{"formula": "C at an interstitial site near the interface of nitrided SiO₂ on 4H-SiC(11-20)", "case": "0.1 Å into the amorphous SiO2 from interface 2, bonded to 1 H + 1 N + 1 Si at charge +2, bonded to 1 O + 2 Si at charge -2, Fermi level at the VBM of 4H-SiC, against graphite", "xc": "HSE06", "remark": "one site in one model; includes a wider rearrangement of the stack; its rebonding leaves an atom further out short of a bond; not converged with the cell's size; not checked against measurements", "formation energy (charge -2) [eV]": 10.47}
{"formula": "boron nitride", "sg": "F-43m, no. 216", "case": "antisite B on the N sublattice, charge -1, spin 1/2, about C3v symmetry, nucleus: B with 3 N at 1.55 Å and 1 B at 1.73 Å, 1.73 Å from the atom with the most spin", "xc": "HSE06", "remark": "in a test radical the isotropic part was over 25% off the all-electron value", "principal ¹¹B hyperfine value (smallest in size) [MHz]": 146, "principal ¹¹B hyperfine value (middle in size) [MHz]": 146, "principal ¹¹B hyperfine value (largest in size) [MHz]": 235, "core-polarization part of the isotropic ¹¹B hyperfine coupling [MHz]": -32.9}
{"formula": "α-quartz SiO2(0001) with 9.7 F per nm²", "case": "etch step (*O)SiF3 + *Si-F → *O-*Si + SiF4(g) (SiF4 leaving, with a neighbour's F; once the site has reacted with 1 HF), 1.44 nm² cell", "xc": "rev-vdW-DF2//r2SCAN+rVV10", "remark": "r2SCAN+rVV10 missed its lab check on barriers", "activation barrier [eV]": 2.84, "reverse barrier (from the adsorbed products) [eV]": 0.73}
{"formula": "amorphous ternary oxide containing indium and gallium in a mole ratio of 2 to 1", "case": "O atom (bonded to 4 In; 3.72 Å from the defect) at interstitial H (charge -1; as a hydroxyl; nearest metals Ga at 2.4 Å, In at 2.6 Å, Ga at 2.8 Å, In at 3.0 Å and In at 3.1 Å)", "xc": "HSE06 on r2SCAN geometries", "remark": "such values missed their lab check; a learned potential made the glass; metals trap two of the electrons, and in HSE06 such forms are almost never as stable as charge +1", "quadrupole coupling C_Q of ¹⁷O [MHz]": -2.29}
{"formula": "amorphous In-Ga-Zn oxide (In:Ga:Zn = 3:1:1)", "case": "O atom (bonded to 4 In at 2.05 to 2.53 Å), defect-free, quenched sample 7", "xc": "r2SCAN with semicore states", "remark": "such values missed their lab check; a learned potential made the glass", "quadrupole coupling C_Q of ¹⁷O [MHz]": -2.39}
{"formula": "In₂O₃ (cubic, Ia-3) with a substitutional As content of 9.5×10²⁰/cm³ (3.12% of In lattice sites)", "case": "ordered array of neutral impurities, 6 nearest-neighbor O, pure host's r2SCAN lattice, local symmetry 1, spin-orbit coupling neglected", "xc": "HSE06 on r2SCAN geometries", "remark": "not checked against measurements; another form is close in energy, and other methods may prefer it", "calculated gap between the doped cell's filled and empty bands (at the sampled k-points) [eV]": 1.396}
{"formula": "bare (111)-oriented platinum surface", "case": "surface Pt atom (bonded to 9 Pt, and to Si of the adsorbate; 0.2 Å above the adsorbate-free surface's top heavy atom) beside the adsorbed product of the step SiH2Cl2 → SiH2Cl* + Cl*, adsorption density 0.94 nm⁻²", "xc": "r2SCAN ΔSCF on r2SCAN+rVV10 geometries", "remark": "its lab check passed, but had no case like this; the program warned about the relaxation's electronic state; the product may have lower forms", "core-level Pt 4f7/2 binding energy (from the Fermi level, calibrated to one measured line) [eV]": 71.72, "core-level Pt 4f7/2 binding-energy shift (relative to the substrate's own line) [eV]": 0.66, "initial-state part of the Pt 4f7/2 shift (relative to the substrate's own line) [eV]": 0.14, "final-state (screening) part of the Pt 4f7/2 shift (relative to the substrate's own line) [eV]": 0.52}
{"formula": "Ru(10-10) + 1.1 F nm⁻² (terrace)", "case": "etch step *RuF3 + *F → RuF4(g) (the Ru is an adatom, and takes F from the terrace), 0.92 nm² supercell", "xc": "rev-vdW-DF2//r2SCAN+rVV10", "remark": "not checked against measurements; a higher saddle may lie on the way; its electronic state is in doubt; r2SCAN+rVV10's magnetism here may be an artefact", "reverse barrier (from the adsorbed products) [eV]": 0.31}
{"formula": "amorphous AlOF", "case": "ligand transfer F* + B(CH3)3 → CH3* + BF(CH3)2, which hands CH3 to a top Al atom (originally bonded to 4 F and 2 O), 1.39 nm² cell", "xc": "RPBE//r2SCAN+rVV10", "remark": "r2SCAN+rVV10 missed its lab check on barriers; includes a rearrangement after desorption; one site of one small amorphous model; the starting site has a lower form", "overall barrier (largest rise from any state to a later one, desorption included) [eV]": 2.18}
{"formula": "W diffusion in bulk fcc Ir", "xc": "PBEsol", "remark": "the same calculation in r2SCAN missed its lab check", "activation energy including any defect formation [eV]": 5.16}
{"formula": "product complex of the gas-phase silylation MoH2Cp2 + Si2Cl6 → MoH(SiCl3)Cp2 + SiHCl3", "case": "spin singlet", "xc": "ωB97X-D3(BJ)", "entropy at 298 K and 1 bar relative to the separated reactants [J/(mol K)]": -171.3, "total Hirshfeld charge on the first reactant's atoms [e]": 0.23}
{"formula": "monoclinic zirconium dioxide", "sg": "P2₁/c, no. 14", "case": "Nb-Si pair (Nb_Zr–Si_Zr), defect charge 0, C1 point symmetry", "xc": "RPBE at r2SCAN's lattice", "mean distance from Si to 3 O neighbours (for the defect's Si) [Å]": 1.673}
{"formula": "additional iridium atom in the amorphous ZrSiO₄ matrix", "case": "lowest-energy site per supercell, averaged over supercells", "xc": "PBEsol on r2SCAN geometries", "remark": "not checked against measurements; a learned potential made the glass", "transition level above valence band (+3/+1) [eV]": 1.19, "transition level above valence band (+1/-1) [eV]": 2.71}
{"formula": "zinc selenide", "case": "Li-vacancy pair (Li_Zn–V_Zn), charge -1, atom: Se with 1 Se at 2.43 Å and 2 Zn at 2.49 Å, 1.9 Å from the defect", "xc": "HSE06 ΔSCF on r2SCAN geometries", "remark": "such values missed their lab check, which had only other elements", "core-level Se 3d binding-energy shift (relative to the perfect crystal) [eV]": 0.31}
{"formula": "In-Ga-Zn oxide (amorphous, 10:1:1 metal atomic ratio)", "case": "In atom (bonded to 6 O; 2.99 Å from the defect) at interstitial H (charge +1; as a hydroxyl; nearest metals In at 2.8 Å, In at 2.9 Å, In at 2.9 Å, In at 3.0 Å and In at 3.0 Å)", "xc": "HSE06 on r2SCAN geometries", "remark": "such values missed their lab check, which had only other elements; a learned potential made the glass; includes a lasting rearrangement of the glass", "quadrupole coupling C_Q of ¹¹⁵In [MHz]": -149}
{"formula": "zirconium carbide", "sg": "Fm-3m, no. 225", "case": "interstitial Fe atom", "xc": "PBEsol on r2SCAN geometries", "remark": "not checked against measurements", "solution energy (against bulk Fe) [eV]": 5.39}
{"formula": "tin at the coincidence-lattice interface between the (111) face of Cu and the (110) face of Mo", "case": "one solute per 1.11 nm² of interface, lattice-matched at 10:8 surface cells with a 5.3° twist, mismatch strain of 0.3% and -1.7% taken up by Mo", "xc": "r2SCAN", "remark": "not checked against measurements; an idealized interface, with no sites tried inside the Mo; the conductor would break within itself first", "free-surface segregation energy from a substitutional site in bulk Cu (negative if bound) (solute on the Mo fracture surface) [eV]": -1.62}
{"formula": "In-on-Al substitutional defect near the amorphous Al₂O₃/amorphous In₃GaZn₂O₈ heterointerface", "case": "0.3 Å into the amorphous Al2O3 from interface 1, at a site bonded to 4 O, Fermi level at the VBM of amorphous In3GaZn2O8, against tetragonal In and fcc Al", "xc": "r2SCAN", "remark": "one site in one model; not checked against measurements", "formation energy (charge 0) [eV]": 4.41}
{"formula": "HfSiO4", "sg": "I41/amd", "case": "vacancy of Si, charge +2, spin 2, about Cs symmetry, nucleus: O with 1 Si at 1.86 Å and 2 Hf at 2.28 to 2.30 Å, 4.56 Å from the atom with the most spin, mean of 2 alike", "xc": "r2SCAN on HSE06 geometries", "remark": "a lower, rearranged state exists; the state is in doubt", "quadrupole coupling eQVzz/h of ¹⁷O [MHz]": -11.6, "net spin on the atom (in its Voronoi cell) [electrons]": 0.777}
{"formula": "amorphous GeSe2", "case": "reaction Ge-Se + H2S → Ge-SH + H-Se of one molecule with one Ge-Se bond, mean over 3 typical bonds", "xc": "rev-vdW-DF2 on r2SCAN+rVV10 geometries", "remark": "barely checked against measurements; a learned potential made the glass; probably about 0.2 eV too low, to judge by coupled cluster on molecules; at some sites it includes a lasting rearrangement of the glass", "transition-state energy (relative to the free gas and the empty glass) [eV]": 1.03}
{"formula": "Sn-substituted ZrO₂ with the tetragonal P42/nmc structure and an Sn cation fraction of 6.25%", "case": "epitaxial constraint: polar phase (001), biaxial strain 0%, orientation of lowest energy for this phase, 1 SQS, Zr₃₀Sn₂O₆₄", "xc": "r2SCAN+rVV10", "remark": "not checked against measurements", "shortest edge of the pseudocubic cell [Å]": 5.057, "middle edge of the pseudocubic cell [Å]": 5.084, "longest edge of the pseudocubic cell [Å]": 5.275}
{"formula": "silicon", "case": "interstitial Be atom, charge +1, spin 1/2, about D3d symmetry, nucleus: Si with 4 Si at 2.35 to 2.36 Å, 3.56 Å from the atom with the most spin, mean of 6 alike", "xc": "DD-PBE0 on HSE06 geometries", "remark": "the isotropic part lacks core polarization", "isotropic ²⁹Si hyperfine coupling a [MHz]": -26.6, "axial ²⁹Si hyperfine coupling b (A∥ = a + 2b) [MHz]": -1.62}
{"formula": "atomic O adsorbate on the Si-terminated NbSi₂ (10-12) facet", "case": "9.8 O/nm² adlayer (10 per cell), weakest-bound atom in its most stable position, in the presence of the other adatoms", "xc": "rev-vdW-DF2", "remark": "the layer reconstructs the surface, and other reconstructions may be lower; metastable, as a structure with one of the layer's atoms under the surface lies lower", "height of O above the clean surface's top atoms [Å]": 0.42, "distance from O to the nearest Si [Å]": 1.69, "distance from O to the nearest Nb [Å]": 2.12, "distance from O to the nearest other O of the layer [Å]": 2.77, "Bader charge of O [e]": -1.37}
{"formula": "WO₃ in non-crystalline form", "case": "reaction W-O + NH3 → W-NH2 + H-O of one molecule with one W-O bond, representative 1.7 Å W–O bond, attacked W with 5 O neighbours, leaving O with 1 W neighbours", "xc": "r2SCAN+rVV10", "remark": "this method missed its lab check on reaction energies; a learned potential made the glass; its cells are open ones, with large voids; the search is unsure in glasses with a metal; the attacked bond doesn't fully break", "reaction energy (from the free gas and the empty glass, negative if favourable) [eV]": -0.43}
{"formula": "amorphous ternary oxide containing indium and gallium in a mole ratio of 1 to 2", "case": "O atom (bonded to 3 In; 3.76 Å from the defect) at an O vacancy holding one H (charge -1; as H on metal; the missing O was bonded to 1 In and 3 Ga; nearest metals Ga at 1.7 Å, Ga at 1.9 Å, Ga at 2.2 Å, In at 2.5 Å and Ga at 3.4 Å)", "xc": "HSE06 on r2SCAN geometries", "remark": "such values missed their lab check; a learned potential made the glass; it may ionize in a larger cell; metals trap two of the electrons, and in HSE06 such forms are almost never as stable as charge +1", "quadrupole coupling C_Q of ¹⁷O [MHz]": 4.78}
{"formula": "formation of the neutral complex [Cu(C₄H₅NO₄)(H₂O)₂] from [Cu(H₂O)₆]²⁺ and C₄H₅NO₄²⁻ with release of 4 H₂O in aqueous solution", "case": "ligand, in any protonation state: L-aspartate", "xc": "r2SCAN-D4/SMD//B3LYP-D4 with no outer waters", "remark": "the same calculation in ωB97M-V/SMD missed its lab check; the method's mean absolute error on like measurements is 10.1 log units", "log10 of the binding constant at 25 °C": 23.5}
{"formula": "amorphous Ni45Al30C25", "case": "melt-quenched", "xc": "PBEsol", "remark": "some light atoms bonded to each other; not fully relaxed; a learned potential made the glass", "density [g/cm³]": 5.78}
{"formula": "gaseous MgCp(iPr)", "case": "name: (cyclopentadienyl)(isopropyl)magnesium", "xc": "B2GP-PLYP-D3(BJ)//ωB97X-D3(BJ)", "remark": "not checked against measurements; the ion is at best metastable", "adiabatic electron affinity [eV]": -0.06, "anion vertical detachment energy [eV]": 0.39}
{"formula": "aluminum nitride", "case": "Be-Y pair (Be_Al–Y_Al), charge 0, spin 1/2, about C1 symmetry, nucleus: Al with 4 N at 1.84 to 1.94 Å, 1.94 Å from the atom with the most spin", "xc": "DD-PBE0 on HSE06 geometries", "quadrupole coupling eQVzz/h of ²⁷Al [MHz]": 7.94, "net spin on the atom (in its Voronoi cell) [electrons]": 0.000}
{"formula": "decomposition of adsorbed TiCl₄ to adsorbed TiCl₃ and adsorbed Cl on silicon-terminated C54 TiSi₂(111) with 17.6 preadsorbed hydrogen atoms per square nanometer", "case": "supercell area of 1.36 nm²", "xc": "harmonic transition-state theory on r2SCAN+rVV10//rev-vdW-DF2", "remark": "the same calculation in rev-vdW-DF2 missed its lab check on clean surfaces' barriers; the layer has a lower arrangement that the search missed; the barrier may be too high, as the path starts above the reactants' lowest state; the surface itself rearranges; the search may have missed a lower arrangement of the layer; may include a further rebuilding of the surface; may be too fast, as any rise to the separated fragments isn't counted", "log10 of the reaction probability per collision from the gas (300 °C, if the layer doesn't block it)": -6.5}
{"formula": "palladium substituting for a single silicon atom 3.1 Å beneath the nickel-terminated (100) surface of delta-Ni₂Si", "case": "lattice constants ordered b < a < c", "xc": "rev-vdW-DF2", "remark": "a whole plane shifted sideways, so it may depend on the slab's size", "height of Pd above the clean surface's top atoms [Å]": -2.94, "displacement of Pd from the lattice site [Å]": 0.17, "distance from Pd to the nearest Ni [Å]": 2.41, "distance from Pd to the nearest Si [Å]": 2.50, "Bader charge of Pd [e]": -0.40, "largest displacement of a host atom [Å]": 0.69}
{"formula": "single Nb atom on freestanding pristine monolayer PtS₂ in the 1T phase", "xc": "r2SCAN+rVV10", "remark": "not checked against measurements; at its deepest site the atom has taken the place of one Pt, which it pushed off", "barrier to pass through the sheet from its deepest site [eV]": 2.37}